crystal, space group, system, method, remark, result, measured
CdSe2O5 (001) surface, C2/c, 5.2 Å thick, PET-MAD-S 1.6 (machine-learned potential), -, surface energy 0.29 J/m², -
HfTiO4 (001) surface, C2/m, 7.2 Å thick, MACE-MPA-0 (machine-learned potential), -, surface energy 1.65 J/m², -
MgPbO2, P4mm, "V_Pb× defect (site 1 of 3), 24-atom simulation cell, with respect to the elemental phases", TPSS, doubtful: it includes the strain energy of another functional's geometry, formation energy 3.18 eV, -
GeSi4 (100) surface, C2/m, "film thickness: 5.6 Å, termination: H", HSE06@PBE, -, electron affinity 3.00 eV, -
Na3SbSeS3, R3m, "Mo substituting for Sb, 1 in 4", r2SCAN+rVV10, -, net spin moment of the cell 1 μB; largest spin moment on one atom 0.587 μB, -
B4PN3, P-43m, -, PBE, -, lattice constant a 3.896 Å, -
PtCuAl3, P3m1, "V_Pt× defect, 30 atoms per supercell", RPBE, -, density of states within about 0.4 eV of the Fermi level 0.226 states/eV per atom, -
Ga2PAs (11-20) surface, P3m1, 5.9 Å thick, HSE06@PBE, -, electron affinity 4.27 eV, -
3R-MoSe2, R3m, "sheet, 4 layers", PBE+D3(BJ), -, electron effective mass 0.68 electron masses, -
Nb2AlC MAX phase, -, -, PBE, -, lattice constant a 3.118 Å; lattice constant c 13.94 Å, "a = 3.1, c = 13.8 Å (MAX phase)"
MoSi4C5, P3m1, "V_Si× defect (site 4 of 4), 40 atoms per supercell", PBEsol, -, mean outward shift of the defect site's first shell of neighbours 0.187 Å; largest shift of a host atom 0.240 Å, -
Heusler ScAu2In, -, -, WC, -, density of states within about 0.2 eV of the Fermi level 0.459 states/eV per atom; mean Fermi velocity 7.223 10⁵ m/s, -
BiSbSe3, R3m, "2D sheet, 1L", LDA, doubtful, electron affinity 5.20 eV, -
Tl3Cl2I (11-20) surface, P-6m2, 9.2 Å thick, LDA, -, ionization energy 5.58 eV, -
Hf2CSn MAX phase, P63/mmc, "neutral Hf vacancy, 32-atom cell, from the pure elements", PBEsol, -, formation energy 4.08 eV, -
Ag4Li3Zn, Im-3m, -, AM05, -, formation energy -0.18 eV per atom, -
CoPtPdNi, P4mm, "(110) surface, 5.6 Å film", PBE, -, work function 4.77 eV, -
NaInSe2 (11-20) surface, R-3m, 7.9 Å thick, LDA, doubtful: it includes the strain energy of another functional's geometry, surface energy 0.44 J/m², -
NbZrN2 (11-20) surface, P-6m2, 6.1 Å thick, r2SCAN, -, work function 3.85 eV, -
MnAl (110) surface, P4/mmm, 3.9 Å thick, PET-OMat-S (machine-learned potential), -, surface energy 1.79 J/m², -
GaAl2PAs2, P3m1, -, PBEsol, -, lattice constant a 3.963 Å; lattice constant c 9.700 Å; density 3.832 g/cm³; mean distance to the nearest neighbour 2.411 Å; shortest distance between two atoms 2.375 Å, -
FeSe (11-20) surface, P63/mmc, 7.4 Å thick, PBEsol, -, spin polarisation near the Fermi level -41.25 %; largest spin moment on one atom 1.018 μB, -
ZnS, -, "thin film exposing the (10-10) face, ≈10 Å thick, S → Te substitution at the outermost S sites", PBE, -, ionization energy 4.43 eV, -
WGeSi (010) surface, Cmcm, 8.1 Å thick, r2SCAN, -, work function 4.45 eV, -